First-principles data

Within r²SCAN ΔSCF on r²SCAN+rVV10 geometries, a surface Zr atom (bonded to 6 O, and to N of the adsorbate; 1.0 Å below the adsorbate-free surface's top heavy atom) beside the adsorbed product of the step O-H* + Ta(NtBu)(NEt2)3 → O-Ta(NtBu)(NEt2)2* + HNEt2 on monoclinic ZrO2(001) hydroxylated to 7.5 bridged OH groups/nm² (surface coverage 0.93 nm⁻²) (remark: its lab check passed, but had no case like this; its calibration, in a metal, may not carry over; the product may have lower forms; less sure for a transition metal in a compound) is found to have a Zr 3d5/2 core ionization energy (relative to the vacuum level of the surface with no adsorbate, calibrated using one experimental peak) of 186.48 eV.